Calculated properties

Ag6SeF5 (C2/m, No. 12); r²SCAN; E_f: -0.99 eV per atom
LiHI (Immm); HSE06; calculated smallest direct gap: 5.77 eV; calculated fundamental gap including spin–orbit effects: 5.42 eV; calculated Eg^dir (with SOC): 5.50 eV
Cr3GaN (P-4m2); r²SCAN; electric field gradient (EFG) Vzz at gallium nuclei: 0.70 ×10²¹ V/m²; EFG asymmetry (Ga): 0.00; magnitude of the Ga quadrupole coupling constant: 2.90 MHz; highest nuclear quadrupole resonance frequency of gallium: 1.45 MHz; electric field gradient (EFG) Vzz at nitrogen nuclei: -0.61 ×10²¹ V/m²; EFG asymmetry (N): 0.00
Mg3AuAl3Si2 (P-62m); r²SCAN; unscreened plasma energy of the conduction electrons: 3.64 eV; minimum unscreened ħω_p over polarizations: 3.49 eV; position of the lowest plasmon resonance: 15.73 eV; opaque-surface solar absorptance α_sol: 43 %; daylight transmission at 10 nm thickness: 12 %; spectral extent of optical hyperbolicity: 0.00 eV